Computed values

r2SCAN run on Fe₂OCl₄ (#12) finished: net magnetization = 0.00 Bohr magnetons per atom